DFT results

[DD-PBE0 on HSE06 geometries] corundum (aluminum(III) oxide), Ta_i center, charge +2, spin 1/2, about Ci symmetry, nucleus: Ta with 6 O at 2.08 to 2.11 Å and 2 Al at 2.33 Å, part of the defect and with the most spin (remark: transition-metal guests' couplings missed their lab check; this charge is never the stable one; much of the isotropic part may be the PAW potential's error; the PAW potential made test molecules' isotropic parts too large; the orbital term is left out, and may be large; the isotropic part lacks core polarization): isotropic ¹⁸¹Ta hyperfine coupling a = -661 MHz
[DD-PBE0 on HSE06 geometries] HfZrO4 (Pc), Sr on Hf's site next to Ta on Hf's site, polar orthorhombic phase, Hf and Zr in alternate (001) planes, charge -2, spin 1/2, about C1 symmetry, nucleus: Ta with 7 O at 2.02 to 2.33 Å, part of the defect and with the most spin (remark: transition-metal guests' couplings missed their lab check; much of the isotropic part may be the PAW potential's error; the PAW potential made test molecules' isotropic parts too large; the orbital term is left out, and may be large; the isotropic part lacks core polarization): isotropic ¹⁸¹Ta hyperfine coupling a = -523 MHz
[HSE06] zinc-blende gallium monoarsenide (F-43m, #216), Ta_Ga center, charge +1, spin 1/2, about D2d symmetry, nucleus: Ta with 4 As at 2.50 Å, part of the defect and with the most spin (remark: transition-metal guests' couplings missed their lab check; much of the isotropic part may be the PAW potential's error; the PAW potential made test molecules' isotropic parts too large; the orbital term is left out, and may be large; the isotropic part lacks core polarization; in a test radical the isotropic part was over 25% off the all-electron value): isotropic ¹⁸¹Ta hyperfine coupling a = -132 MHz